{"compound": "inward diffusion of B at the Al-terminated Al3Ta(110) surface", "system": "1.4 B atoms/nm², from its most stable site on the surface to that up to 2.15 Å deep", "method": "r²SCAN+rVV10 + harmonic transition-state theory on rescaled rev-vdW-DF2 geometries and vibrations", "remark": "not checked against measurements; a lower route may have been missed; the saddle leads to a state with a displaced host atom", "log10 k (k in s⁻¹) at 200 °C": 7.4, "log10 k (k in s⁻¹) at 300 °C": 8.3, "log10 k (k in s⁻¹) at 400 °C": 9.0}
{"compound": "amorphous multicomponent oxide with In, Ga and Zn cations in a mole ratio of 3:1:2", "system": "O atom (bonded to 1 In, 1 Ga and 2 Zn; 3.65 Å from the defect) at interstitial H (charge -1; as a hydroxyl; nearest metals Ga at 2.3 Å, In at 2.7 Å, In at 2.7 Å, Zn at 3.1 Å and In at 3.2 Å)", "method": "DFT (r2SCAN)", "remark": "such values missed their lab check; a learned potential made the glass; metals trap two of the electrons, and in HSE06 such forms are almost never as stable as charge +1; includes a lasting rearrangement of the glass", "¹⁷O quadrupolar coupling constant C_Q [MHz]": 2.38, "EFG tensor asymmetry": 0.72}
{"compound": "otherwise H-covered Si(001)-2×1, strained by +1.5% in its plane", "system": "reaction Cl* + H* → HCl(g) (recombinative desorption) at neighbouring atoms of two dimers in one row (Si-Cl and Si-H), 2.44 nm² cell", "method": "transition-state theory on HSE06-D3(BJ)//r²SCAN+rVV10", "remark": "r2SCAN+rVV10 missed its lab check on barriers; a lower path may exist; the products lie above the transition state", "log10 of the rate coefficient for crossing the barrier, in s⁻¹, at 400 °C": -7.8, "log10 of the rate coefficient for crossing the barrier, in s⁻¹, at 600 °C": -2.8, "log10 of the rate coefficient for crossing the barrier, in s⁻¹, at 800 °C": 0.3, "log10 of the rate coefficient for crossing the barrier, in s⁻¹, at 1000 °C": 2.5}
{"compound": "α-cristobalite SiO2(101) with 4.9 single silanols per nm²", "system": "etch step (*O)3GeF + HF(g) + H2O(g) → (*O)2GeF2 + *OH + H2O(g) (HF breaking the Ge-O back bond, with H2O as the proton's relay; Ge in place of the reacting Si atom), 1.63 nm² cell", "method": "RPBE//r²SCAN+rVV10", "remark": "r2SCAN+rVV10 missed its lab check on barriers; a barrierless path may exist; a higher saddle may lie on the way; a lower path may exist; the saddle covers only a later part of the step; the saddle covers only part of the step", "E(TS) − E(adsorbed products) [eV]": 0.23}
{"compound": "gallium zinc oxide (amorphous, 1 Ga per 5 Zn)", "system": "O atom (bonded to 4 Zn; 3.26 Å from the defect) at an O vacancy holding one H (charge +1; as H on metal; the missing O was bonded to 4 Zn; nearest metals Zn at 1.8 Å, Zn at 1.9 Å, Zn at 1.9 Å, Zn at 2.7 Å and Ga at 3.8 Å)", "method": "HSE06 on r²SCAN geometries", "remark": "such values missed their lab check; a learned potential made the glass", "¹⁷O quadrupolar coupling constant C_Q [MHz]": 5.35}
{"compound": "pristine (0001) facet of α-phase Al2O3", "system": "surface O atom (bonded to 5 Al; 2.2 Å below the adsorbate-free surface's top heavy atom; one of 3 alike) beside reacted Cl2 (split into Cl (on O) and Cl (on Al)), coverage 0.73 per nm²", "method": "PBEsol ΔSCF on r²SCAN+rVV10 geometries", "remark": "its lab check passed, but had no case like this; other products may be lower", "binding energy Eb of the oxygen 1s level with respect to the vacuum level of the surface without adsorbates (calibrated to one measured line) [eV]": 535.89, "XPS chemical shift of O 1s from the substrate component [eV]": 0.43}
{"compound": "Bi2PdO4", "space_group": "I4cm", "system": "r2SCAN structure", "method": "r²SCAN+SOC + Boltzmann transport with a constant mean free path", "remark": "not checked against measurements; it has a gap, or nearly one, in some functional, so may be no metal", "orbital contribution to the transverse MR ratio (3-axis avg., B·λ = 100 T·nm) [%]": 1.1, "orbital contribution to the transverse MR ratio (3-axis avg., B·λ = 1000 T·nm) [%]": 50, "longitudinal orbital MR (three-axis average, field × mean free path = 100 T nm) [%]": 0.32, "longitudinal orbital MR (three-axis average, field × mean free path = 1000 T nm) [%]": 5.0}
{"compound": "cubic BAs", "space_group": "No. 216", "system": "B-site Cu, charge -2, no free-carrier scattering, 1e20 defects/cm³", "method": "HSE06 (partly with r²SCAN force constants) + T-matrix and Boltzmann transport", "remark": "the same calculation in r2SCAN missed its lab check on dopants that give free carriers", "phonon thermal conductivity at 300 K with the defect's mass mismatch but unchanged force constants [W/m·K]": 294, "lattice thermal conductivity κL at 300 K including only the force-constant perturbation of the defect [W/m·K]": 193}